Relaxed structures from a DFT study of a single Ag adatom on Al(111) under 3% of biaxial tension

They can include metastable forms and reference structures, such as a clean host or a free molecule. Learned potentials proposed many of the starting structures, and made any amorphous part.

A clean slab (Al64), relaxed in r2SCAN+rVV10 with the first 32 atoms held:
64
Lattice="11.6225 0 0 5.8113 10.0654 0 0 0 22.4" pbc="T T F"
Al 1.453 0.839 2
Al 4.358 0.839 2
Al 7.264 0.839 2
Al 10.17 0.839 2
Al 2.906 3.355 2
Al 5.811 3.355 2
Al 8.717 3.355 2
Al 11.623 3.355 2
Al 4.358 5.872 2
Al 7.264 5.872 2
Al 10.17 5.872 2
Al 13.075 5.872 2
Al 5.811 8.388 2
Al 8.717 8.388 2
Al 11.623 8.388 2
Al 14.528 8.388 2
Al 2.906 1.678 4.303
Al 5.811 1.678 4.303
Al 8.717 1.678 4.303
Al 11.623 1.678 4.303
Al 4.358 4.194 4.303
Al 7.264 4.194 4.303
Al 10.17 4.194 4.303
Al 13.075 4.194 4.303
Al 5.811 6.71 4.303
Al 8.717 6.71 4.303
Al 11.623 6.71 4.303
Al 14.528 6.71 4.303
Al 7.264 9.227 4.303
Al 10.17 9.227 4.303
Al 13.075 9.227 4.303
Al 15.981 9.227 4.303
Al 0 0 6.513
Al 2.906 0 6.513
Al 5.811 0 6.513
Al 8.717 0 6.513
Al 1.453 2.516 6.513
Al 4.358 2.516 6.513
Al 7.264 2.516 6.513
Al 10.17 2.516 6.513
Al 2.906 5.033 6.513
Al 5.811 5.033 6.513
Al 8.717 5.033 6.513
Al 11.623 5.033 6.513
Al 4.358 7.549 6.513
Al 7.264 7.549 6.513
Al 10.17 7.549 6.513
Al 13.075 7.549 6.513
Al 1.453 0.839 8.773
Al 4.358 0.839 8.773
Al 7.264 0.839 8.773
Al 10.17 0.839 8.773
Al 2.906 3.355 8.773
Al 5.811 3.355 8.773
Al 8.717 3.355 8.773
Al 11.623 3.355 8.773
Al 4.358 5.872 8.773
Al 7.264 5.872 8.773
Al 10.17 5.872 8.773
Al 13.075 5.872 8.773
Al 5.811 8.388 8.773
Al 8.717 8.388 8.773
Al 11.623 8.388 8.773
Al 14.528 8.388 8.773

A clean slab (Al64), relaxed in PBEsol with the first 32 atoms held:
64
Lattice="11.6948 0 0 5.8474 10.128 0 0 0 22.5393" pbc="T T F"
Al 1.462 0.844 2.012
Al 4.386 0.844 2.012
Al 7.309 0.844 2.012
Al 10.233 0.844 2.012
Al 2.924 3.376 2.012
Al 5.847 3.376 2.012
Al 8.771 3.376 2.012
Al 11.695 3.376 2.012
Al 4.386 5.908 2.012
Al 7.309 5.908 2.012
Al 10.233 5.908 2.012
Al 13.157 5.908 2.012
Al 5.847 8.44 2.012
Al 8.771 8.44 2.012
Al 11.695 8.44 2.012
Al 14.618 8.44 2.012
Al 2.924 1.688 4.33
Al 5.847 1.688 4.33
Al 8.771 1.688 4.33
Al 11.695 1.688 4.33
Al 4.386 4.22 4.33
Al 7.309 4.22 4.33
Al 10.233 4.22 4.33
Al 13.157 4.22 4.33
Al 5.847 6.752 4.33
Al 8.771 6.752 4.33
Al 11.695 6.752 4.33
Al 14.619 6.752 4.33
Al 7.309 9.284 4.33
Al 10.233 9.284 4.33
Al 13.157 9.284 4.33
Al 16.08 9.284 4.33
Al 0 0 6.546
Al 2.924 0 6.546
Al 5.847 0 6.546
Al 8.771 0 6.546
Al 1.462 2.532 6.546
Al 4.386 2.532 6.546
Al 7.309 2.532 6.546
Al 10.233 2.532 6.546
Al 2.924 5.064 6.546
Al 5.847 5.064 6.546
Al 8.771 5.064 6.546
Al 11.695 5.064 6.546
Al 4.386 7.596 6.546
Al 7.309 7.596 6.546
Al 10.233 7.596 6.546
Al 13.157 7.596 6.546
Al 1.462 0.844 8.815
Al 4.386 0.844 8.815
Al 7.309 0.844 8.815
Al 10.233 0.844 8.815
Al 2.924 3.376 8.815
Al 5.847 3.376 8.815
Al 8.771 3.376 8.815
Al 11.695 3.376 8.815
Al 4.386 5.908 8.815
Al 7.309 5.908 8.815
Al 10.233 5.908 8.815
Al 13.157 5.908 8.815
Al 5.847 8.44 8.815
Al 8.771 8.44 8.815
Al 11.695 8.44 8.815
Al 14.618 8.44 8.815

A clean slab (Al64), relaxed in RPBE with the first 32 atoms held:
64
Lattice="11.8443 0 0 5.9222 10.2575 0 0 0 22.8274" pbc="T T F"
Al 1.48 0.855 2.038
Al 4.442 0.855 2.038
Al 7.403 0.855 2.038
Al 10.364 0.855 2.038
Al 2.961 3.419 2.038
Al 5.922 3.419 2.038
Al 8.883 3.419 2.038
Al 11.844 3.419 2.038
Al 4.442 5.984 2.038
Al 7.403 5.984 2.038
Al 10.364 5.984 2.038
Al 13.325 5.984 2.038
Al 5.922 8.548 2.038
Al 8.883 8.548 2.038
Al 11.844 8.548 2.038
Al 14.805 8.548 2.038
Al 2.961 1.71 4.385
Al 5.922 1.71 4.385
Al 8.883 1.71 4.385
Al 11.844 1.71 4.385
Al 4.442 4.274 4.385
Al 7.403 4.274 4.385
Al 10.364 4.274 4.385
Al 13.325 4.274 4.385
Al 5.922 6.838 4.385
Al 8.883 6.838 4.385
Al 11.844 6.838 4.385
Al 14.805 6.838 4.385
Al 7.403 9.403 4.385
Al 10.364 9.403 4.385
Al 13.325 9.403 4.385
Al 16.286 9.403 4.385
Al 0 0 6.624
Al 2.961 0 6.624
Al 5.922 0 6.624
Al 8.883 0 6.624
Al 1.48 2.564 6.624
Al 4.442 2.564 6.624
Al 7.403 2.564 6.624
Al 10.364 2.564 6.624
Al 2.961 5.129 6.624
Al 5.922 5.129 6.624
Al 8.883 5.129 6.624
Al 11.844 5.129 6.624
Al 4.442 7.693 6.624
Al 7.403 7.693 6.624
Al 10.364 7.693 6.624
Al 13.325 7.693 6.624
Al 1.48 0.855 8.919
Al 4.442 0.855 8.919
Al 7.403 0.855 8.919
Al 10.364 0.855 8.919
Al 2.961 3.419 8.919
Al 5.922 3.419 8.919
Al 8.883 3.419 8.919
Al 11.844 3.419 8.919
Al 4.442 5.984 8.919
Al 7.403 5.984 8.919
Al 10.364 5.984 8.919
Al 13.325 5.984 8.919
Al 5.922 8.548 8.919
Al 8.883 8.548 8.919
Al 11.844 8.548 8.919
Al 14.805 8.548 8.919
